Computed values

AlIn3N4 [P3m1] by MACE-MPA-0 (machine-learned potential) (remark: doubtful: the cell and its end members may not have kept one structure) → ΔE_mix vs. P63mc AlN and P63mc InN 83.00 meV/atom